Compound & Space group & Method & Result \\
\hline
Ti$_{5}$Nb$_{5}$Ge$_{6}$ & Amm2 & r2SCAN & ω$_{p}$ 2.33 eV; rms electron group velocity at E$_{F}$ 2.27 ×10⁵ m/s; resistivity–mean free path product (ρλ) 22.1 ×10⁻¹⁶ Ω m²; ħω_p,min 1.64 eV; highest plasma frequency ω$_{p}$ in any direction 3.29 eV; ρ × λ (best axis) 11.9 ×10⁻¹⁶ Ω m² \\
RaSe$_{3}$ & P-42$_{1}$m & r2SCAN+rVV10 & atomic volume 29.9 Å³/atom \\
ScPd$_{14}$Au & P4/mmm & r2SCAN & mean Bader atomic volume of scandium 9.7 Å³; mean Bader atomic volume of palladium 15.5 Å³; mean Bader atomic volume of gold 17.0 Å³ \\
La$_{3}$Pd$_{2}$Cu$_{9}$ & Immm & r2SCAN & ω$_{p}$ 3.49 eV; rms electron group velocity at E$_{F}$ 4.54 ×10⁵ m/s; resistivity–mean free path product (ρλ) 19.7 ×10⁻¹⁶ Ω m²; ħω_p,min 2.77 eV; highest plasma frequency ω$_{p}$ in any direction 4.48 eV; ρ × λ (best axis) 12.7 ×10⁻¹⁶ Ω m² \\
bismuth diselenide & C2/m & r2SCAN+rVV10 & C$_{46}$ 5.3 GPa \\
Cs2HgMnCl6 & Fm-3m & r2SCAN+U+rVV10 shifted to the HSE06 gap & long-wavelength limit of the optical refractive index n$_{∞}$ 1.91; high-frequency dielectric constant ε$_{∞}$ 3.64; RI at 589 nm 1.99; direct absorption onset at α = 1 μm⁻¹ 2.95 eV; calculated absorption threshold measured from the band-gap energy 1.25 eV; direct absorption onset at α = 10 μm⁻¹ 3.41 eV \\
KYGe$_{2}$Br$_{8}$ & P-1 & r2SCAN+rVV10 & hull distance 57 meV/atom; cohesive energy (E$_{coh}$) 3.39 eV per atom; mass density 3.77 g/cm3 \\
MgHfO3 & Cmcm & r2SCAN & mass density 7.09 g/cm3 \\